Simulation summary

At the PBE+D3(BJ) level, AlIn5As6 in Cm (-2% uniaxial strain along [010]) shows a cell volume per atom of 27.4 Å3/atom.
At the LDA level, ordered InSb0.75As0.25 in P-43m, no. 215 shows a cell volume per atom of 31.7 Å3/atom.
At the optB88-vdW level, AsCd2Cl in R3m, no. 160 shows a cell volume per atom of 29.0 Å3/atom.
According to MACE-MPA-0 (machine-learned potential), Mg3Zn5O8 in Amm2 has a cell volume per atom of 12.3 Å3/atom.
At the r²SCAN level, Ti5MoAl10 in P4mm shows a cell volume per atom of 15.6 Å3/atom.
According to PBE+D3(BJ), ordered GaP0.25As0.75 in Cm, no. 8 has a cell volume per atom of 22.2 Å3/atom.
At the MACE-MPA-0 (machine-learned potential) level, the hafnium tin sulfide HfSnS4 in Cmmm, no. 65 (under biaxial strain of -1.5% in the (001) plane) shows a cell volume per atom of 22.6 Å3/atom.
According to r2SCAN+D3(BJ), the tungsten molybdenum rhenium sulfide W2MoReS8 in P-6m2, no. 187 (pressure: 1 GPa) has a cell volume per atom of 17.5 Å3/atom.